Calculated properties

baddeleyite-type HfO2, Ta in an interstitial position, minimum-energy configuration at every charge state by DD-r2SCAN (remark: not checked against measurements) -> V_rel (q = 0) 14.3 Å^3
the reaction SiH3Br* → SiH2Br* + H* on Si-terminated HfSi(210) (axes b < c < a) by harmonic transition-state theory on r2SCAN+rVV10//rev-vdW-DF2 (remark: the same calculation in rev-vdW-DF2 missed its lab check on barriers; it probably has a faster way to split) -> decadic logarithm of the forward rate coefficient in s⁻¹ at 200 °C 9.4, decadic logarithm of the forward rate coefficient in s⁻¹ at 300 °C 10.1, decadic logarithm of the forward rate coefficient in s⁻¹ at 400 °C 10.6, base-10 logarithm of the per-site reverse rate constant in s⁻¹ at 300 °C and unit coverages 10.4, common logarithm of the reaction probability per molecule striking the surface from the gas at 300 °C 0.0
rhombohedral perovskite LaAlO3, Al vacancy, net magnetization 2 μB (q = +1), 1 μB (q = 0), metastable geometry for q = 0 by DD-r2SCAN (remark: the same atoms are lower as another defect) -> donor level (+1/0) above Ev 1.20 eV, donor level (+1/0) below Ec 5.04 eV
diffusion of the interstitial C along the coincidence interface of Al3Sc(111) with N-terminated WC-type TaN(0001), 1:4 coincidence cell, rotation angle 0°, TaN strained by -1.6% and -1.6% by r²SCAN (remark: this method missed its lab check; an idealized interface) -> barrier height for diffusive migration along [10-1] 1.25 eV, barrier height for diffusive migration along [-12-1] 1.25 eV, excess migration barrier over bulk for the easiest direction -0.73 eV, migration barrier in the easiest direction minus the bulk's, plus the segregation energy -0.83 eV
gas-phase oxidative addition MoCp2 + N2H4 → Mo(NH2)2Cp2 by ωB97M-V on a saddle from the learned potential OrbMol-v2 (remark: not checked against measurements; DFT didn't confirm this saddle) -> electronic energy of the singlet transition state relative to the separated reactants 176.5 kJ/mol, transition-state electronic energy relative to the separated reactants, triplet path 202.1 kJ/mol
amorphous mixed oxide of indium, gallium and zinc in the atomic proportions 1:4:1, 14 O atoms (those within 4 Å of the defect) at an O vacancy (charge 0; the missing O was bonded to 3 In and 1 Ga; nearest metals Ga at 1.6 Å, In at 1.8 Å, In at 2.6 Å, In at 2.7 Å and Ga at 3.2 Å) by r²SCAN (remark: not checked against measurements; a learned potential made the glass) -> average initial-state O 1s BE shift vs. the same atoms in the defect-free cell 0.10 eV
α-Si3N4, Na atom occupying a Si lattice site, 6c Wyckoff site, 4 N neighbors, mean distance 1.74 Å by DD-RSH-CAM (remark: this charge state isn't settled) -> shortest Na–N bond length, q = +1 2.29 Å, displacement of Na from the lattice site in charge state +1 2.20 Å
a-InGaO (In:Ga = 1:5), O atom (bonded to 1 In and 2 Ga; 3.60 Å from the defect) at an O vacancy with one H 2.9 Å away (charge -1; as H on metal; the missing O was bonded to 4 Ga; the metals nearest to the vacant site are Ga at 1.4 Å, Ga at 1.5 Å, Ga at 2.4 Å, Ga at 3.5 Å and Ga at 3.8 Å) by r²SCAN (remark: such values missed their lab check; a learned potential made the glass; metals trap two of the electrons, and in HSE06 such forms are almost never as stable as charge +1) -> ¹⁷O quadrupole coupling constant (C_Q) 5.74 MHz, quadrupole asymmetry parameter η 0.48
hydrogen interstitial (H_i) in a-In-Ga-Zn-O with In:Ga:Zn = 3:1:2, EF at CBM, ½H2 as reference state, 168-atom structure no. 3 by HISS (remark: a learned potential made the glass; not checked against measurements; includes a lasting rearrangement of the glass) -> formation energy E_f at the most favorable site for OH with two neighboring trapped electrons at charge -1 0.20 eV
clean NiSi(010) surface (indexed in Pnma with b as the shortest axis), C atom (bonded to H, 2 C and Ru; one of 4 alike) of intact adsorbed Ru(EtCp)2, at a coverage of 0.44/nm² by RPBE ΔSCF on r2SCAN+rVV10 geometries (remark: its lab check passed, but had no case like this; the thin slab distorts; the surface is metastable, as it has a lower form; partly dissociated, with a bond stretched by over 18%) -> BE(C 1s) relative to the Fermi edge with single-line experimental calibration 284.70 eV
homogeneous gas-phase abstraction Rh(η5-C5H4Et)(CO)2 + NH2 → Rh(cyclo[C(CHCH3)CHCHCHCH])(CO)2 + NH3 by ωB97M-V//ωB97X-D3(BJ) -> Eckart tunnelling correction κ for the highest-energy TS at 100 °C 5.4, Eckart tunnelling correction κ for the highest-energy TS at 200 °C 2.8, Eckart tunnelling correction κ for the highest-energy TS at 300 °C 2, Eckart tunnelling correction κ for the highest-energy TS at 400 °C 1.7
homogeneous gas-phase protolytic reaction between RhF6 and CH3CH2OH producing Rh(CH3CH2O)F5 and HF by ωB97M-V//ωB97X-D3(BJ) (remark: this method missed its lab check on activation energies; spin-contaminated) -> transition-state enthalpy at 298 K relative to the separated reactants, doublet path, step 2 of 2 2.4 kJ/mol
Ti(C6H6)2/Si2H6 process 5 Ti(C6H6)2 (gas) + 3 Si2H6 (gas) -> Ti5Si3 (solid) + 10 C6H6 (gas) + 3 H2 (gas) + 3 SiH4 (gas) by ωB97M-V with measured sublimation enthalpies and rev-vdW-DF2's formation energy of the solid (remark: this method missed its lab check) -> 298 K reaction enthalpy -11.36 eV
a-GaZnO (Ga:Zn = 1:1), O atom (neighbours Ga at 1.81 Å (which has 4 O), Zn at 1.91 Å (4 O), Zn at 1.93 Å (4 O); 3.2 Å from the defect) at an O vacancy holding one H (charge +1; as H on metal; the missing O was bonded to 2 Ga and 1 Zn; nearest metals Ga at 1.8 Å, Ga at 1.9 Å, Zn at 2.6 Å, Zn at 2.9 Å and Ga at 3.3 Å) by r²SCAN (remark: not checked against measurements; a learned potential made the glass; without the cell's charged background, about 0.2 eV higher per unit of positive charge; with the core hole its sign may differ) -> O 1s XPS binding energy shift (initial-state approximation) referenced to the mean of all O sites in the defect-free film -0.39 eV, change in the atom's initial-state O 1s binding energy on introducing the defect -0.48 eV
clean cobalt (0001) surface, ordered monolayer of the thiol C18H38S (R-SH → RS* + ½ H2, R = octadecyl), packing density 5.44 molecules/nm², 2 per supercell by BEEF-vdW on rev-vdW-DF2 geometries (remark: this kind of calculation missed its lab check; such changes were mostly too negative) -> work function shift relative to the uncoated surface -1.57 eV
Si(100)-(2×1) with a monolayer of hydrogen (one H on every dimerized Si), reaction Si-H* + Al(acac)3 → Si-Al(acac)2* + Hacac (ligand exchange on a hydrogen-ended surface), cell area 1.18 nm² by HSE06-D3(BJ)//r2SCAN+rVV10 with a ωB97M-V cluster correction (remark: not checked against measurements; includes a rearrangement after desorption) -> energy change on desorption of the product molecule (adsorbed → gas) -0.04 eV
CaMgSi2O6 with an amorphous structure, one He atom, at one cell's bottleneck, in a ring of 3 Ca, 1 Mg, 2 Si and 6 O atoms, centred 1.56 Å from the nearest atom of the undisturbed glass, closest contact He to O 2.15 Å by transition-state theory on r2SCAN+rVV10 (remark: not checked against measurements; a learned potential made the glass; bonds of the glass change; uncertain by an order of magnitude or more; a real film may be far more permeable) -> log_10 of the 25 °C dilute-gas permeability through that cell, expressed in mol s⁻¹ m⁻¹ Pa⁻¹ -28.3, log_10 of the 200 °C dilute-gas permeability through that cell, expressed in mol s⁻¹ m⁻¹ Pa⁻¹ -22.7, log_10 of the 400 °C dilute-gas permeability through that cell, expressed in mol s⁻¹ m⁻¹ Pa⁻¹ -19.8, log_10 of the 900 °C dilute-gas permeability through that cell, expressed in mol s⁻¹ m⁻¹ Pa⁻¹ -16.9
heavily N-doped Si3Ge (P-4m2) with 0.694% substitution on the Si sublattice (2.5×10²⁰ cm⁻³), ordered alloy, periodic array of neutral dopants, site next to 4 Si, undoped r2SCAN lattice, site symmetry m, no SOC by TASK on r2SCAN geometries (remark: not checked against measurements) -> ΔE on doping, lowest split VBM level (majority spin) -0.064 eV, share of the majority-spin VBM spectral weight carried by the lowest split level 10 %, shift due to doping of the second-lowest majority-spin level arising from the splitting of the valence band maximum (VBM) -0.024 eV, spectral weight of the second-lowest-energy component of the split valence band maximum in the majority-spin channel 48 %, shift on doping of the third level from the bottom of the split valence band edge, spin majority 0.042 eV, spectral weight of the third-lowest level into which the valence band edge splits, majority spin 37 %
cleavage of the Si–N bond of the silicon nitride cluster model Si(NH2)2(OH)-NHSiH3 by H3PO4 in aqueous solution, 1 further explicit water, 1 mol/L etchant, associative path other than the lowest one found by r2SCAN-D4/SMD//B3LYP-D4 (remark: this method missed its lab check; the vibrations don't confirm a saddle; ωB97M-V's Si-N barriers are far below those from measured etch rates) -> free energy of activation ΔG_act (25 °C, max. rise from reactants or any prior minimum) 32.5 kJ/mol
a-InGaO (In:Ga = 1:2), O atom (bonded to 3 Ga at 1.84 to 1.89 Å), defect-free quenched configuration #6 by HSE06 on r2SCAN geometries (remark: such values missed their lab check; a learned potential made the glass) -> ¹⁷O quadrupole coupling constant (C_Q) 5.12 MHz
NH2NH(a) → NH2(a) + NH(a) on the rhodium (100) surface by RPBE//rev-vdW-DF2 (remark: not checked against measurements) -> ΔEr (each adsorbed species calculated separately) -1.56 eV
interface model of orthorhombic Hf0.5Zr0.5O2(100) on a-SiO2, O atom (bonded to 1 Si at 1.64 Å, 1 Hf at 2.16 Å and 1 Zr at 2.20 Å; 3.1 Å from the defect's centre; 0.1 Å into the orthorhombic Hf0.5Zr0.5O2 from the interface) at an O vacancy with added 2 H (charge +2; at the interface) in a stack by HSE06 ΔSCF (remark: atoms' shifts narrowly missed their lab check; one small model of the interface; the alloy is an ordered stand-in) -> ΔEB(O 1s) relative to the same atom in the defect-free system 0.73 eV
hydroxylated α-Al2O3(0001) (15.3 bridging OH nm⁻²), reaction O-InMe2* + H2O → O-InMe(OH)* + CH4 (co-reactant's ligand exchange; following O-H* + InMe3 → O-InMe2* + CH4; the grafted In is bonded to one O and one OH of the surface), cell area 1.37 nm² by HSE06-D3(BJ)//r2SCAN+rVV10 -> lowest unoccupied orbital energy of the slab on the vacuum scale after the step, once any gaseous product has left -1.02 eV
As2Se3 (space group C2/m), interstitial Co by DD-RSH-CAM (remark: a lower state may be missing; a further charge may be stable; this method missed its lab check) -> upper limit of the stable charge-state range 2 e, lowest stable defect charge state 0.00 e